DFT results

CaMgAsN3 (P2_1); r²SCAN+D4; directionally averaged hole effective mass (harmonic mean): 2.041 m_0
SbAsOS2 (Cmc2_1); BEEF-vdW (remark: doubtful: it relaxed to a cell whose proportions differ from the given one's by over 8%); directionally averaged hole effective mass (harmonic mean): 0.644 m_0; E_mix (ref. As2OS2 and Sb2OS2, both Cmc21): -1.027 meV per atom
Zn3PCl3 (Pm); r²SCAN+SOC; directionally averaged hole effective mass (harmonic mean): 0.422 m_0
Zn3Ga3Sb2AsS3 (Cm); SCAN+rVV10; directionally averaged hole effective mass (harmonic mean): 0.141 m_0
Cd2MgCaSe4 (P2/m); DFT (r2SCAN); directionally averaged hole effective mass (harmonic mean): 0.483 m_0
MgCu2ZrTe4 (I-42m); hybrid DFT (HSE06) (remark: doubtful); directionally averaged hole effective mass (harmonic mean): 0.938 m_0
K2ZrCl2I4 (C2/m); r²SCAN+D3(BJ)-ATM; directionally averaged hole effective mass (harmonic mean): 0.971 m_0
Hf2SnPtS8 (C2/m); hybrid DFT (HSE06) (remark: doubtful); directionally averaged hole effective mass (harmonic mean): 0.682 m_0
Zn7S3Te4 (Imm2); DFT (r2SCAN); directionally averaged hole effective mass (harmonic mean): 0.289 m_0
Ga5SbAs4 (I-4); DFT (r2SCAN); directionally averaged hole effective mass (harmonic mean): 0.103 m_0
Cd2YPO6 (R-3); DFT (r2SCAN); directionally averaged hole effective mass (harmonic mean): 3.268 m_0
Sr2Bi2S5 (C2/m); AM05; directionally averaged hole effective mass (harmonic mean): 0.289 m_0
BeHgSi2P4 (I-4); DFT (PBEsol); directionally averaged hole effective mass (harmonic mean): 0.277 m_0; arithmetic mean of the Voigt and Reuss shear moduli: 53.76 GPa; VRH Young's modulus: 134.8 GPa; elastic stiffness coefficient c11: 141.0 GPa; elastic stiffness coefficient c12: 64.37 GPa
MgTiRhIn (F-43m); GLLB-SC (remark: doubtful); directionally averaged hole effective mass (harmonic mean): 0.934 m_0
VCoSi (F-43m); MS2 (remark: doubtful); directionally averaged hole effective mass (harmonic mean): 1.409 m_0
AgZrPO5 (C2/c); r²SCAN+D3(BJ) (remark: doubtful); directionally averaged hole effective mass (harmonic mean): 6.561 m_0
Na2YBiTe2Se2 (P2/m); mTASK; directionally averaged hole effective mass (harmonic mean): 0.666 m_0
Mg3Zn3S5Se (P3m1); DFT (r2SCAN); directionally averaged hole effective mass (harmonic mean): 0.470 m_0
Pb4S3Se (R3m); DFT (r2SCAN); directionally averaged hole effective mass (harmonic mean): 0.767 m_0
Al6PAs3Sb2 (P-4m2); DFT (PBEsol); directionally averaged hole effective mass (harmonic mean): 0.229 m_0; arithmetic mean of the Voigt and Reuss shear moduli: 35.94 GPa; VRH Young's modulus: 91.45 GPa; elastic stiffness coefficient c11: 122.6 GPa; elastic stiffness coefficient c12: 28.32 GPa
LiLa2CuO2Se2 (P-4m2); DFT (PBEsol); directionally averaged hole effective mass (harmonic mean): 0.588 m_0; arithmetic mean of the Voigt and Reuss shear moduli: 43.53 GPa; VRH Young's modulus: 109.5 GPa; elastic stiffness coefficient c11: 161.3 GPa; elastic stiffness coefficient c12: 41.71 GPa
Cd2Si2P3As (C2); vdW-DF3-opt2; directionally averaged hole effective mass (harmonic mean): 0.222 m_0
Ni4SnSiO8 (F-43m); DFT (r2SCAN) (remark: doubtful); directionally averaged hole effective mass (harmonic mean): 1.757 m_0
NaCd2GaSe4 (I-42m); DFT (PBEsol); directionally averaged hole effective mass (harmonic mean): 0.287 m_0; arithmetic mean of the Voigt and Reuss shear moduli: 12.26 GPa; VRH Young's modulus: 33.53 GPa; elastic stiffness coefficient c11: 61.25 GPa; elastic stiffness coefficient c12: 38.11 GPa; elastic stiffness coefficient c13: 37.63 GPa
Zn5S3Te2 (I-4m2); revTPSS; directionally averaged hole effective mass (harmonic mean): 0.305 m_0
Sc2AlN3 (Pmmm); PBEsol+SOC; directionally averaged hole effective mass (harmonic mean): 0.315 m_0
Li2GeSiS4 (Fmm2); DFT (PBEsol); directionally averaged hole effective mass (harmonic mean): 0.367 m_0; arithmetic mean of the Voigt and Reuss shear moduli: 18.46 GPa; VRH Young's modulus: 47.66 GPa; Poisson's ratio (Hill): 0.291; longitudinal wave velocity of the polycrystalline aggregate: 4.943 km/s
LiSbTe2 (R-3m); DFT (PBEsol); directionally averaged hole effective mass (harmonic mean): 0.550 m_0
CsKNa2Te2 (P4mm); DFT (r2SCAN); directionally averaged hole effective mass (harmonic mean): 1.036 m_0
NaAgIn2Se3Te (P1); PBEsol+D3; directionally averaged hole effective mass (harmonic mean): 0.232 m_0
Zn8S6TeSe (Pm); r²SCAN+D3(BJ)-ATM; directionally averaged hole effective mass (harmonic mean): 0.457 m_0
CaThBr6 (C2/m); r²SCAN+D4; directionally averaged hole effective mass (harmonic mean): 1.888 m_0